At the r2SCAN+rVV10 level, the reaction Si-H* + Ge(OEt)4 → Si-Ge(OEt)3* + EtOH (ligand exchange on a hydrogen-ended surface) on dimerized silicon (100)-(2×1) with one Si–H bond per dimer atom (slab area 1.18 nm² per cell) (remark: crowded by its periodic images; so low a frequency is only rough) shows a saddle-point imaginary-mode frequency (lower bound) of 127 cm-1.
According to r2SCAN+rVV10, the etch step (*Ge)GeBr3 + HF(g) + H2O(g) → *GeH + GeBr3F(g) + H2O(g) (HF breaking the last Ge-Ge back bond, with H2O as the proton's relay) on H-covered Ge(111) with one adatom bound to each topmost Ge (supercell cross-section 1.25 nm²) has a lower-bound value of the transition structure's imaginary frequency of 1092 cm-1.
According to r2SCAN+rVV10, the reaction O-H* + TiCp(NMe2)3 → O-Ti(C5H5)(NMe2)2* + HNMe2 (first ligand exchange) on α-cristobalite SiO2(101) with 4.9 single silanols per nm² (1.63 nm² cell) (remark: the saddle covers only a later part of the step; so low a frequency is only rough) has a saddle-point imaginary-mode frequency (lower bound) of 56 cm-1.